DFT results

## Al1 Hf3 Mn4 (R3̄m)
PET-OMat-S (machine-learned potential) results
remark: without LO-TO splitting
highest-frequency Γ mode without LO–TO splitting: 287 cm-1

## Cr2 Fe2 Ni3 Pt1 (I4mm)
r²SCAN results
remark: doubtful: it relaxed to a cell whose proportions differ from the given one's by over 8%
magnetic moment per atom: 1.7 μ_B/atom

## Ga1 In1 S1 Se1 (R3m), (0001)-plane biaxial strain: +1.6%
HSE06+D3 results
theoretical E_g (direct): 1.261 eV
strain energy per atom: 4.020 meV per atom
direction-averaged in-plane stress σ_ip (positive for tension): 1.603 GPa

## Al1 Nb6 Ti1 (Amm2)
SCAN+rVV10 results
electronic density of states near the Fermi level (within about 0.2 eV): 1.053 states/eV per atom

## Fe1 Mn2 Si1 (I4/mmm)
PBEsol+DMFT results
maximum long-time d-shell magnetic moment in the paramagnetic phase: 2.396 μB
maximum instantaneous local moment of a d shell: 2.827 μB

## Co2 Fe5 Ni1 Pt2 (P4mm), (100)-plane biaxial strain: -2.4%
GGA-PBEsol results
unit cell dimension c: 16.19 angstrom
ρ: 12.03 g/cm^3
nearest-neighbor distance averaged over all atoms: 2.470 angstrom
distance from nickel to the closest atom in its first coordination shell: 2.421 angstrom
maximum distance from Ni to its first-shell neighbors: 2.753 angstrom
strain perpendicular to the (100) plane: 2.643 %

## Co2 Mo1 Ti1 (I4/mmm)
GGA-PBEsol results
ρ: 8.709 g/cm^3
nearest-neighbor distance averaged over all atoms: 2.575 angstrom
unit cell dimension a: 3.772 angstrom
unit cell dimension c: 7.013 angstrom
average of the 12 shortest interatomic distances from the Ti site: 2.606 angstrom

## Ti4Mn3Pd (P4/mmm), -1.6% uniaxial strain along [110]
PBEsol+DMFT results
maximum long-time d-shell magnetic moment in the paramagnetic phase: 0.632 μB
maximum instantaneous local moment of a d shell: 2.066 μB
quasiparticle mass renormalization: 1.447